compound & space group & case & functional & result \\
\hline
orthorhombic TaPt$_{6}$Pb & Amm2, no. 38 & (100) in-plane biaxial strain of +1% & hybrid DFT (HSE06) & electronic density of states near the Fermi level (within about 0.4 eV) 0.369 states/eV per atom \\
cubic Ba$_{2}$MnNbO$_{6}$ & Fm-3m, no. 225 & ferromagnetic order & DFT (r2SCAN) & electronic density of states near the Fermi level (within about 0.4 eV) 0.166 states/eV per atom; spin polarisation in the vicinity of the Fermi level 99.99 %; maximum atom-resolved spin moment 3.776 μ_B \\